First-principles data

Co at the Σ17 (410) symmetric tilt grain boundary ([001] tilt axis) in fcc Cu, one solute atom per 0.79 nm² | RPBE (remark: the same calculation in r2SCAN missed its lab check) | lowest segregation energy, referenced to a substitutional site in bulk Cu (negative values favour segregation) 0.07 eV